Formula & Space group & System & Theory & Remark & Result \\
\hline
non-crystalline InGaZnO4 formed by cooling at 3 kelvin per picosecond & - & O atom (bonded to 2 In and 2 Ga; 3.04 Å from the defect) at interstitial H (charge -1; as a hydroxyl; nearest metals Ga at 2.4 Å, Ga at 2.4 Å, In at 2.6 Å, In at 2.7 Å and In at 2.9 Å) & LAK on r2SCAN geometries & such values missed their lab check; a learned potential made the glass; metals trap two of the electrons, and in HSE06 such forms are almost never as stable as charge +1 & electric quadrupole coupling constant C_Q of the O-17 nucleus 2.04 MHz \\
α-Al2O3 & R-3c & C on Al's site, charge +2, spin 1/2, about C1 symmetry, nucleus: Al with 6 O at 1.85 to 1.97 Å, 3.36 Å from the atom with the most spin & PBEsol on HSE06 geometries & - & ²⁷Al CQ 1.83 MHz; atomic spin population (Voronoi partitioning) 0.000 electrons \\
reaction Al(C2H5)(EtCp)* → Al(C2H5)* + (EtCp)* on Al/Ir-terminated IrAl(110) & - & - & rev-vdW-DF2 & this method missed its lab check & energy barrier for the surface reaction from the adsorbed initial state 0.40 eV \\
amorphous Si36O75H6 cell representing SiO2 with one OH per six silicon atoms & - & one triplet O2 molecule, guest at the transition state in a single cell's bottleneck, centred 2.37 Å from the closest atom of the undisturbed network, shortest nonbonded contact O···O = 2.64 Å & r2SCAN+rVV10 & the glass is a bond-switching model; the search can miss sites where the gas takes an electron or reacts & net molecular charge (Bader) -0.03 e; ratio of the molecule's spin magnetic moment to its gas-phase value 0.99; molecular bond length 1.226 Å; largest single-atom displacement of the glass network 0.22 Å; glass strain energy 0.09 eV \\
3C-SiC & F-43m & defect pair of a C vacancy defect and O incorporated on the C sublattice, 3C polytype, charge +1, spin 1/2, about Cs symmetry, nucleus: Si with 4 C at 1.88 to 1.89 Å, 3.05 Å from the atom with the most spin, mean of 2 alike & PBEsol on HSE06 geometries & - & atomic spin population (Voronoi partitioning) 0.013 electrons \\
gas-phase dissociation SiEt2Cl → SiEtCl + C2H5 & - & - & CCSD(T)//ωB97X-D3(BJ) & not checked against measurements & bond dissociation energy at 0 K 2.22 eV \\
Ge-doped monoclinic ZrO2 (P21/c) with 25% of cation sites substituted & - & σ = 0, single SQS configuration, Zr24Ge8O64 & LDA & not checked against measurements; the monoclinic phase is strongly distorted & smallest of the three pseudocubic lattice parameters 4.988 Å; intermediate pseudocubic lattice parameter 4.997 Å; longest cell edge in the pseudocubic setting 5.302 Å \\
diamond cubic Si & Fd-3m & interstitial Ca, net spin 0 μB at charge +2 and 1 μB at charge +1 & r2SCAN & depends on the cell's size; this method missed its lab check & ε(+/2+) − Ev 0.55 eV; Ec − ε(+/2+) 0.22 eV \\